Compound & Symmetry & Method & Near-Fermi-level density of states (DOS, window half-width ≈ 0.2 eV) [states/eV per atom] & avg. Fermi velocity v_F [10⁵ m/s] & Spin polarization around the Fermi energy [%] & Highest spin magnetic moment among all atomic sites [Bohr magnetons] \\
\hline
trigonal CdMnTe2 & P-3m1 & DFT (PBEsol) & 0.291 & 3.801 & 16.76 & 4.136 \\